Computed values

compound  functional  remark  dissociation energy at 0 K [eV]
the gas-phase dissociation ZnCl(NSi2H6) → Zn(NSi2H6) + Cl  r2SCAN-D4//ωB97X-D3(BJ)  not checked against measurements  4.48